Calculated properties

| Formula | System | Functional | Remark | Result |
|---|---|---|---|---|
| Si on C's site near the interface of SiO2 on the polar faces of 4H-SiC (model 3) | 0.5 Å into the 4H-SiC from interface 2, the C face, (000-1), of 4H-SiC against SiO2, at a site bonded to 4 Si | HSE06 | one site in one model; includes a wider rearrangement of the stack; not converged with the cell's size; this method missed its lab check | Hubbard U of the defect level, U_eff, with q = +1 as the middle charge state 0.93 eV |
| O_i near the SiO2/Si-strained Si0.75Ge0.25(001) interface | interface 2, 3.7 Å into a-SiO2, charge 0: bonded to 1 O + 1 Si, charge -2: bonded to 2 Si | TASK | one site in one model; the defect moves or rebonds away from this site; its depth differs with its charge; the same calculation in HSE06 missed its lab check | Hubbard U of the defect level, U_eff, with q = -1 as the middle charge state 1.15 eV |
| Zn on Si's site near the interface of amorphous SiO2 on amorphous InGaZnO4 | 5.7 Å into the amorphous SiO2 from interface 2, at a site bonded to 4 O | r2SCAN | one site in one model; includes a wider rearrangement of the stack; involves a charge at which the stack's own anions bond to each other; the same calculation in HSE06 missed its lab check | Hubbard U of the defect level, U_eff, with q = -1 as the middle charge state 0.44 eV |
| near-interface O interstitial in the m-HfO2(001)/a-SiO2 stack | interface 2, 5.2 Å into a-SiO2, charge +1: bonded to 1 O + 2 Si, charge -2: bonded to 2 Si | TASK | one site in one model; the same calculation in HSE06 missed its lab check | Hubbard U of the defect level, U_eff, with q = 0 as the middle charge state 2.70 eV |